First-principles data

Task: estimate the GGA-PBEsol result for NdNi3C (space group Pm-3m) (at 4.5 GPa).
Answer: magnetization M 0.48 μB/atom